First-principles data

## 4H-silicon carbide, Se substituting for C, 4H polytype, charge +1, spin 1/2, on the hexagonal site of C, about Cs symmetry, nucleus: C with 4 Si at 1.85 to 1.89 Å, 4.4 Å from the atom with the most spin, mean of 3 alike
HSE06 results
isotropic ¹³C hyperfine coupling constant: 21.4 MHz
¹³C anisotropic hyperfine parameter b (A∥ = a + 2b): 0.96 MHz
local spin population from Voronoi analysis: 0.011 electrons
site-projected net spin of s character (PAW sphere): 0.003 electrons
Np↑ − Np↓ in the atom's PAW sphere: 0.005 electrons

## C in Fd-3m, Mg on C's site next to Sn on C's site, charge -1, spin 1/2, about C1 symmetry, nucleus: C with 3 C at 1.49 to 1.53 Å and 1 Mg at 2.00 Å, 2.14 Å from the atom with the most spin
HSE06 results
isotropic ¹³C hyperfine coupling constant: 175 MHz
¹³C anisotropic hyperfine parameter b (A∥ = a + 2b): 35.6 MHz
local spin population from Voronoi analysis: 0.302 electrons
site-projected net spin of s character (PAW sphere): 0.029 electrons
Np↑ − Np↓ in the atom's PAW sphere: 0.193 electrons

## alpha-Al2O3 in R-3c, C on Al's site next to C on O's site, charge 0, spin 1/2, about C1 symmetry, nucleus: C with 1 C at 1.34 Å and 2 O at 1.36 to 1.37 Å, part of the defect, 1.34 Å from the atom with the most spin
HSE06 results
isotropic ¹³C hyperfine coupling constant: -38.5 MHz
¹³C anisotropic hyperfine parameter b (A∥ = a + 2b): -4.36 MHz
local spin population from Voronoi analysis: 0.004 electrons
site-projected net spin of s character (PAW sphere): -0.006 electrons
Np↑ − Np↓ in the atom's PAW sphere: -0.017 electrons